First-principles data

We ran HSE06 on K2SnCl4·H2O(001) surface in Pnma, orthorhombic (terminated by a half layer of Cl, with H (out of HO), Sn, O (out of HO), H, a half layer of Cl, 2 K, 2 Cl, 2 Cl, 2 K, 2 Cl, H, HO, Sn, Sn, HO, H, 2 Cl and 2 K beneath, from the bulk band edges) and found that its CBM depth below vacuum is 1.89 eV.
We ran r2SCAN+U on Cu3Cr4(PO4)6(01-1) surface in P-1, triclinic (O-terminated, with a half layer of O, Cu and PO2 beneath, from the bulk band edges) and found that its CBM depth below vacuum is 5.79 eV.
We ran HSE06 on CuInTeS(110) surface in Cc, monoclinic (Te-terminated, with In beneath, from the bulk band edges) and found that its CBM depth below vacuum is 4.17 eV.
We ran HSE06 on the (010) surface of yttrium orthoaluminate (YAlO3) in Cmcm, orthorhombic (terminated by 2 Al, with 2 O beneath, from the bulk band edges) and found that its CBM depth below vacuum is 1.81 eV.
When the (100) surface of MnSn4Te5 in I4 (ending in Sn over Te, from the bulk band edges) is calculated with r2SCAN+rVV10, the CBM depth below vacuum is 4.04 eV.
When the (01-12) surface of Mn3CrO6 in R-3 (ending in O over O and Mn, from the bulk band edges) is calculated with HSE06, the CBM depth below vacuum is 4.25 eV.
We ran r2SCAN+rVV10 on KAl2Br7(10-1) surface in P21/c, monoclinic (terminated by a half layer of Br, with Br, a half layer of Br and AlBr beneath, from the bulk band edges) and found that its CBM depth below vacuum is 2.84 eV.
We ran HSE06 on SrMoAsO6(2-1-12) surface in P312, trigonal (O-terminated, with O, O and SrMoAs beneath, from the bulk band edges) and found that its CBM depth below vacuum is 3.86 eV.
When SrLaAgTe3(001) surface in Cmcm, orthorhombic (terminated by a half layer of SrAgTe, with Te beneath, from the bulk band edges) is calculated with r2SCAN+rVV10, the CBM depth below vacuum is 3.82 eV.
We ran HSE06 on the (0001) surface of barium gallate (BaGa2O4) in P6322, hexagonal (BaO-terminated, with Ga beneath, from the bulk band edges) and found that its CBM depth below vacuum is 1.54 eV.
When the (001) surface of Li2AlO(BO3) in P21/c, monoclinic (O-terminated, with B beneath, from the bulk band edges) is calculated with r²SCAN, the CBM depth below vacuum is 1.02 eV.
We ran HSE06 on the (010) surface of Ti2O(PO4)2 in P-1 (ending in half a plane of O over P, from the bulk band edges) and found that its CBM depth below vacuum is 5.86 eV.
We ran HSE06 on the (100) surface of SrGe2O5 in P-1 (ending in O over Sr, from the bulk band edges) and found that its CBM depth below vacuum is 4.24 eV.
When the (110) surface of lead zirconate (PbZrO3) in I4/mcm, tetragonal (Pb2O2-terminated, with O beneath, from the bulk band edges) is calculated with HSE06, the CBM depth below vacuum is 1.96 eV.
When the (510) surface of CuTi2O5 in C2/c (ending in 3 O (out of Ti2O4) over 2 Cu, O, Ti2O2 (out of Ti2O4) and Ti2O4, from the bulk band edges) is calculated with HSE06, the CBM depth below vacuum is 4.45 eV.
We ran r²SCAN on the (001) surface of In3AlN4 in Cm (ending in half a plane of In over In and N, from the bulk band edges) and found that its CBM depth below vacuum is 4.21 eV.
When Al2SnS4(010) surface in Cccm, orthorhombic (terminated by a half layer of Sn, with S beneath, from the bulk band edges) is calculated with HSE06, the CBM depth below vacuum is 3.10 eV.
When FePtSbO6(10-10) surface in P-31c, trigonal (terminated by PtO2 (out of PtSbO4), with SbO2 (out of PtSbO4) and Fe2O4 beneath, from the bulk band edges) is calculated with r2SCAN+U, the CBM depth below vacuum is 4.82 eV.
We ran HSE06 on the (01-12) surface of Zr2Ru3Sb2 in R3m (ending in 2 Sb over 2 Ru, from the bulk band edges) and found that its CBM depth below vacuum is 3.61 eV.
When BaMg2(BO3)2(010) surface in P-1, triclinic (O-terminated, with O and MgB beneath, from the bulk band edges) is calculated with r²SCAN, the CBM depth below vacuum is 1.57 eV.
When PbSnTe2(01-18) surface in R3m, rhombohedral (Sn-terminated, with Te beneath, from the bulk band edges) is calculated with HSE06, the CBM depth below vacuum is 3.79 eV.
We ran r2SCAN+U on rutile-type manganese(II) fluoride(100) surface (F-terminated, with Mn beneath, from the bulk band edges) and found that its CBM depth below vacuum is 3.39 eV.
We ran r²SCAN on chalcopyrite silver aluminum selenide(102) surface (Se-terminated, with Ag2Al2Se2 beneath, from the bulk band edges) and found that its CBM depth below vacuum is 4.24 eV.
We ran HSE06 on the (10-1) surface of SrTaF7 in P21/m (ending in F over 2 F, from the bulk band edges) and found that its CBM depth below vacuum is 3.30 eV.
When the (0001) surface of hexagonal La2O3 in P-3m1 (ending in O over La, from the bulk band edges) is calculated with r²SCAN, the CBM depth below vacuum is 1.42 eV. Experimentally, La2O3 (P-3m1) has an electron affinity of 1.9 eV.
When PbFCl-type lanthanum oxychloride(001) surface (Cl-terminated, with La beneath, from the bulk band edges) is calculated with HSE06, the CBM depth below vacuum is 2.38 eV.
When SrMg2Bi2(10-11) surface in P-3m1, trigonal (Mg-terminated, with Bi beneath, from the bulk band edges) is calculated with r2SCAN+rVV10, the CBM depth below vacuum is 2.67 eV.
We ran r2SCAN+U on huntite-type lanthanum iron borate(11-23) surface (terminated by 3 O, with B beneath, from the bulk band edges) and found that its CBM depth below vacuum is 4.10 eV.
We ran HSE06 on Sr3Sn2O7(110) surface in I4/mmm, tetragonal (terminated by a half layer of O, with Sr3Sn2O3 beneath, from the bulk band edges) and found that its CBM depth below vacuum is 3.20 eV.
When Al4CON2(101) surface in I-42m, tetragonal (terminated by a half layer of O, with Al beneath, from the bulk band edges) is calculated with r²SCAN, the CBM depth below vacuum is 2.99 eV.
When Zn3Se2S(13-3) surface in Cc, monoclinic (Zn3Se2S-terminated, with Zn3Se2S beneath, from the bulk band edges) is calculated with r²SCAN, the CBM depth below vacuum is 3.95 eV.
We ran r²SCAN on the (101) surface of HfTiO4 in I-4m2 (ending in O over Hf, from the bulk band edges) and found that its CBM depth below vacuum is 3.68 eV.